Calculated properties

1. Cu-Ag-Zn compound Cu2AgZn6 (C2/m, #12): r2SCAN energy width ΔE of the hyperbolic window 0.00 eV, absorptive part ε_2 of the interband dielectric function averaged from 800 to 2500 nm 39
2. lanthanum telluride (La4Te7) (P-42m, #111): r²SCAN+rVV10 energy width ΔE of the hyperbolic window 0.97 eV, absorptive part ε_2 of the interband dielectric function averaged from 800 to 2500 nm 1.1
3. Ca-Cu-Al compound CaCuAl (Pbcm, #57): r2SCAN energy width ΔE of the hyperbolic window 0.00 eV, absorptive part ε_2 of the interband dielectric function averaged from 800 to 2500 nm 46
4. Sc-Ni-Pd compound Sc6Ni5Pd (Cmmm, #65): r2SCAN energy width ΔE of the hyperbolic window 0.00 eV, absorptive part ε_2 of the interband dielectric function averaged from 800 to 2500 nm 11
5. calcium platinum germanide (CaPt2Ge) (Cmcm, #63): r2SCAN energy width ΔE of the hyperbolic window 0.20 eV, absorptive part ε_2 of the interband dielectric function averaged from 800 to 2500 nm 27
6. Sr-Rh-Sn compound SrRh2Sn2 (I4/mmm, #139): r2SCAN energy width ΔE of the hyperbolic window 0.00 eV, absorptive part ε_2 of the interband dielectric function averaged from 800 to 2500 nm 25
7. Ca-Pd-Sn compound CaPd6Sn (P-6m2, #187): r2SCAN energy width ΔE of the hyperbolic window 0.00 eV, absorptive part ε_2 of the interband dielectric function averaged from 800 to 2500 nm 44
8. Ni-Ir-Cu compound NiIrCu2 (C2/m, #12): r2SCAN energy width ΔE of the hyperbolic window 0.00 eV, absorptive part ε_2 of the interband dielectric function averaged from 800 to 2500 nm 61
9. magnesium nickel germanide (Mg3Ni2Ge3) (Cmcm, #63): r2SCAN energy width ΔE of the hyperbolic window 0.00 eV, absorptive part ε_2 of the interband dielectric function averaged from 800 to 2500 nm 36
10. iron cobalt platinum silicide (Fe4CoPtSi2) (P-4m2, #115): r2SCAN energy width ΔE of the hyperbolic window 0.00 eV, absorptive part ε_2 of the interband dielectric function averaged from 800 to 2500 nm 18
11. Mg-Ag-Al compound MgAg7Al4 (P-3m1, #164): r2SCAN energy width ΔE of the hyperbolic window 0.00 eV, absorptive part ε_2 of the interband dielectric function averaged from 800 to 2500 nm 11
12. Sr-Ca-Ag-Al compound Sr2CaAg2Al7 (R-3m, #166): r2SCAN energy width ΔE of the hyperbolic window 0.00 eV, absorptive part ε_2 of the interband dielectric function averaged from 800 to 2500 nm 34
13. Sr-Ir-Cu-Ga compound Sr2Ir3CuGa4 (P-4m2, #115): r2SCAN energy width ΔE of the hyperbolic window 0.00 eV, absorptive part ε_2 of the interband dielectric function averaged from 800 to 2500 nm 41
14. strontium copper antimonide (SrCu6Sb2) (P4/mmm, #123): r2SCAN energy width ΔE of the hyperbolic window 0.00 eV, absorptive part ε_2 of the interband dielectric function averaged from 800 to 2500 nm 25
15. Sc8CP3S4 (R-3m, #166): r2SCAN energy width ΔE of the hyperbolic window 0.00 eV, absorptive part ε_2 of the interband dielectric function averaged from 800 to 2500 nm 2.9
16. Y-Cu-Zn compound Y2Cu2Zn (Immm, #71): r2SCAN energy width ΔE of the hyperbolic window 0.00 eV, absorptive part ε_2 of the interband dielectric function averaged from 800 to 2500 nm 47
17. Ca-Pt-Al compound CaPt2Al (Pmmn, #59): r2SCAN energy width ΔE of the hyperbolic window 0.22 eV, absorptive part ε_2 of the interband dielectric function averaged from 800 to 2500 nm 26
18. La2Rh3GaGe4 (P-4m2): r2SCAN energy width ΔE of the hyperbolic window 0.00 eV, absorptive part ε_2 of the interband dielectric function averaged from 800 to 2500 nm 33
19. Sc-Zr-Au compound ScZrAu (Pnma, #62): r2SCAN energy width ΔE of the hyperbolic window 0.00 eV, absorptive part ε_2 of the interband dielectric function averaged from 800 to 2500 nm 37
20. Rh-Cu-Zn compound RhCu2Zn5 (I4/mmm, #139): r2SCAN energy width ΔE of the hyperbolic window 0.00 eV, absorptive part ε_2 of the interband dielectric function averaged from 800 to 2500 nm 36
21. calcium copper silicide (CaCu2Si) (P63/mmc, #194): r2SCAN energy width ΔE of the hyperbolic window 0.22 eV, absorptive part ε_2 of the interband dielectric function averaged from 800 to 2500 nm 12
22. Y-Al-Sn compound YAl2Sn (P4/mmm, #123): r2SCAN energy width ΔE of the hyperbolic window 0.00 eV, absorptive part ε_2 of the interband dielectric function averaged from 800 to 2500 nm 32
23. U-Re compound URe2 (Cmcm, #63): r2SCAN energy width ΔE of the hyperbolic window 0.00 eV, absorptive part ε_2 of the interband dielectric function averaged from 800 to 2500 nm 76
24. Sr-Pt-Ga-Sn compound SrPt2GaSn (P21/m, #11): r2SCAN energy width ΔE of the hyperbolic window 0.00 eV, absorptive part ε_2 of the interband dielectric function averaged from 800 to 2500 nm 38